Computed values

r²SCAN run on amorphous B35Co30Fe30W5 (remark: a learned potential made the glass) finished: mass density (ρ) = 8.400 g/cm^3, average coordination number = 11.8, average distance between bonded atoms = 2.369 Å, ΔE_f = -0.0282 eV atom⁻¹
r2SCAN+rVV10 run on Si0.76Y0.24O1.253N0.418 glass (remark: a learned potential made the glass) finished: mass density (ρ) = 3.264 g/cm^3, Young's modulus = 110 GPa, average cation coordination number = 4.53, average distance between bonded atoms = 1.886 Å, ΔE_f = -2.65 eV atom⁻¹
r2SCAN+rVV10 run on 66.7SiO2–29.3B2O3–4Na2O glass (mol%) (remark: a learned potential made the glass) finished: mass density (ρ) = 2.173 g/cm^3, Young's modulus = 49.3 GPa, average cation coordination number = 3.70, average distance between bonded atoms = 1.606 Å, ΔE_f = -2.77 eV atom⁻¹
r2SCAN+rVV10 run on amorphous Sb40Se52Te8 (remark: a learned potential made the glass) finished: mass density (ρ) = 5.248 g/cm^3, Young's modulus = 18.4 GPa, average coordination number = 2.54, average distance between bonded atoms = 2.674 Å, ΔE_f = -0.169 eV atom⁻¹
r2SCAN+rVV10 run on amorphous Al45Si38Y12B5 oxynitride with 15% N (remark: a learned potential made the glass) finished: mass density (ρ) = 3.142 g/cm^3, Young's modulus = 124 GPa, average cation coordination number = 4.44, average distance between bonded atoms = 1.841 Å, ΔE_f = -2.84 eV atom⁻¹
r2SCAN+rVV10 run on amorphous Si54La35Ti11 oxide (remark: a learned potential made the glass) finished: mass density (ρ) = 4.127 g/cm^3, Young's modulus = 72.6 GPa, average cation coordination number = 5.18, average distance between bonded atoms = 2.074 Å, ΔE_f = -3.32 eV atom⁻¹
r²SCAN run on Zr50N35Ta10Si5 glass (remark: a learned potential made the glass) finished: mass density (ρ) = 7.459 g/cm^3, ΔE_f = -1.14 eV atom⁻¹
r2SCAN+rVV10 run on 58.7ZrO2–32.6TiO2–8.7Nb2O5 glass (mol%) (remark: a learned potential made the glass) finished: mass density (ρ) = 4.899 g/cm^3, Young's modulus = 115 GPa, average cation coordination number = 6.12, average distance between bonded atoms = 2.054 Å, ΔE_f = -3.40 eV atom⁻¹
r2SCAN+rVV10 run on Si12Te88 glass (remark: a learned potential made the glass) finished: mass density (ρ) = 5.255 g/cm^3, Young's modulus = 17.9 GPa, average coordination number = 2.42, average distance between bonded atoms = 2.719 Å, ΔE_f = 0.0870 eV atom⁻¹
r2SCAN+rVV10 run on 62Ta2O5–38La2O3 glass (mol%) (remark: a learned potential made the glass) finished: mass density (ρ) = 7.424 g/cm^3, Young's modulus = 88.9 GPa, average cation coordination number = 6.48, average distance between bonded atoms = 2.205 Å, ΔE_f = -3.35 eV atom⁻¹
r2SCAN+rVV10 run on amorphous Ge5Te52S43 (remark: a learned potential made the glass) finished: mass density (ρ) = 4.435 g/cm^3, Young's modulus = 16.9 GPa, average coordination number = 2.24, average distance between bonded atoms = 2.505 Å, ΔE_f = 0.0720 eV atom⁻¹
r2SCAN+rVV10 run on 53.8ZrO2–38.7TiO2–7.5La2O3 glass (mol%) (remark: a learned potential made the glass) finished: mass density (ρ) = 5.124 g/cm^3, Young's modulus = 123 GPa, average cation coordination number = 6.38, average distance between bonded atoms = 2.139 Å, ΔE_f = -3.58 eV atom⁻¹
r²SCAN run on Co68P14Mo12C6 glass (remark: a learned potential made the glass) finished: mass density (ρ) = 8.421 g/cm^3, average coordination number = 11.8, average distance between bonded atoms = 2.499 Å, ΔE_f = 0.0357 eV atom⁻¹
r2SCAN+rVV10 run on Si0.5Y0.38Al0.12O1.384N0.244 glass (remark: a learned potential made the glass) finished: mass density (ρ) = 3.782 g/cm^3, Young's modulus = 110 GPa, average cation coordination number = 5.07, average distance between bonded atoms = 2.007 Å, ΔE_f = -3.04 eV atom⁻¹
r2SCAN+rVV10 run on 82.2TiO2–11.1Nb2O5–6.7SiO2 glass (mol%) (remark: a learned potential made the glass) finished: mass density (ρ) = 4.001 g/cm^3, Young's modulus = 108 GPa, average cation coordination number = 5.53, average distance between bonded atoms = 1.935 Å, ΔE_f = -3.16 eV atom⁻¹
r2SCAN+rVV10 run on Sb50Se50 glass (remark: a learned potential made the glass) finished: mass density (ρ) = 5.417 g/cm^3, Young's modulus = 21.7 GPa, average coordination number = 2.64, ΔE_f = -0.127 eV atom⁻¹
r²SCAN run on amorphous Fe39Co31B20Ta10 (remark: a learned potential made the glass) finished: mass density (ρ) = 9.221 g/cm^3, average coordination number = 12.1, average distance between bonded atoms = 2.493 Å, ΔE_f = -0.0124 eV atom⁻¹
r2SCAN+rVV10 run on Si0.72Al0.22Zr0.06O0.436N0.97 glass (remark: a learned potential made the glass) finished: mass density (ρ) = 3.143 g/cm^3, Young's modulus = 203 GPa, average cation coordination number = 4.17, average distance between bonded atoms = 1.785 Å, ΔE_f = -1.70 eV atom⁻¹
r2SCAN+rVV10 run on Si6Sb5Te89 glass (remark: a learned potential made the glass) finished: mass density (ρ) = 5.546 g/cm^3, Young's modulus = 18.5 GPa, average coordination number = 2.37, average distance between bonded atoms = 2.790 Å, ΔE_f = 0.0898 eV atom⁻¹
r²SCAN run on Mo73N27 glass (remark: a learned potential made the glass) finished: mass density (ρ) = 9.208 g/cm^3, average coordination number = 10.8, average distance between bonded atoms = 2.689 Å, ΔE_f = -0.0461 eV atom⁻¹
r2SCAN+rVV10 run on 55TiO2–45BaO glass (mol%) (remark: a learned potential made the glass) finished: mass density (ρ) = 4.590 g/cm^3, Young's modulus = 62.8 GPa, average cation coordination number = 6.10, average distance between bonded atoms = 2.380 Å, ΔE_f = -3.36 eV atom⁻¹
r2SCAN+rVV10 run on 82.4ZrO2–17.6La2O3 glass (mol%) (remark: a learned potential made the glass) finished: mass density (ρ) = 5.738 g/cm^3, Young's modulus = 117 GPa, average cation coordination number = 6.61, average distance between bonded atoms = 2.246 Å, ΔE_f = -3.71 eV atom⁻¹
r2SCAN+rVV10 run on 70.7SiO2–8.7K2O–10.9GeO2–9.8MgO glass (mol%) (remark: a learned potential made the glass) finished: mass density (ρ) = 2.491 g/cm^3, Young's modulus = 53.6 GPa, average cation coordination number = 4.56, average distance between bonded atoms = 2.002 Å, ΔE_f = -2.78 eV atom⁻¹
r2SCAN+rVV10 run on Si0.92Mg0.08O1.469N0.301 glass (remark: a learned potential made the glass) finished: mass density (ρ) = 2.466 g/cm^3, Young's modulus = 92.3 GPa, average cation coordination number = 4.06, average distance between bonded atoms = 1.687 Å, ΔE_f = -2.58 eV atom⁻¹
r2SCAN+rVV10 run on 95HfO2–5SiO2 glass (mol%) (remark: a learned potential made the glass) finished: mass density (ρ) = 9.012 g/cm^3, Young's modulus = 130 GPa, average cation coordination number = 6.21, average distance between bonded atoms = 2.085 Å, ΔE_f = -3.67 eV atom⁻¹
r²SCAN run on amorphous Fe68P22Mo10 (remark: a learned potential made the glass) finished: mass density (ρ) = 7.383 g/cm^3, average coordination number = 12.1, average distance between bonded atoms = 2.591 Å, ΔE_f = -0.0922 eV atom⁻¹
r²SCAN run on Fe69B31 glass (remark: a learned potential made the glass) finished: mass density (ρ) = 7.117 g/cm^3, average coordination number = 11.8, average distance between bonded atoms = 2.399 Å, ΔE_f = -0.0218 eV atom⁻¹
r2SCAN+rVV10 run on amorphous Bi50Zr45Hf5 oxide (remark: a learned potential made the glass) finished: mass density (ρ) = 7.295 g/cm^3, Young's modulus = 81.1 GPa, average cation coordination number = 5.83, average distance between bonded atoms = 2.202 Å, ΔE_f = -2.58 eV atom⁻¹
r²SCAN run on W40Ni30P20B10 glass (remark: a learned potential made the glass) finished: mass density (ρ) = 12.65 g/cm^3, average coordination number = 11.3, average distance between bonded atoms = 2.595 Å, ΔE_f = -0.0564 eV atom⁻¹
a learned potential run on Ge29Sb15S56 glass finished: mass density (ρ) = 3.529 g/cm^3, atomic number density = 37.10 atoms/nm³, average coordination number = 2.745
r2SCAN+rVV10 run on amorphous Al39Si35B26 oxynitride with 12% N (remark: a learned potential made the glass) finished: mass density (ρ) = 2.518 g/cm^3, Young's modulus = 92.4 GPa, average cation coordination number = 3.83, average distance between bonded atoms = 1.655 Å, ΔE_f = -2.68 eV atom⁻¹
r2SCAN+rVV10 run on As5Te62Se33 glass (remark: a learned potential made the glass) finished: mass density (ρ) = 5.261 g/cm^3, Young's modulus = 15.9 GPa, average coordination number = 2.19, average distance between bonded atoms = 2.665 Å, ΔE_f = 0.0977 eV atom⁻¹